| Formula | Symmetry | Method | Poisson's ratio (Hill average) | Longitudinal speed of sound in a polycrystal [km/s] | Transverse speed of sound in a polycrystal [km/s] | Elastic Debye temperature [K] |
|---|---|---|---|---|---|---|
| La2GeSi | Amm2 | PBEsol | 0.258 | 4.455 | 2.544 | 286.5 |